Simulation summary

DFT-r2SCAN predicts that a neutral Tl vacancy defect (VTl) in 1212-type TlBa2YCu2O7 (μ_Tl at the Tl-rich limit) (remark: Another defect let the crystal relax to a form that is 11 meV per atom lower, so the crystal is unstable at 0 K, and these numbers are for the undistorted form) has an E_f (unrelaxed) of 5.89 eV.